Compound  Symmetry  Method  Energy of mixing from Mo3Pt and Nb3Pt in the Pm-3n structure [meV/atom]
tetragonal Mo5NbPt2  P-4m2  RPA@r2SCAN  -4.738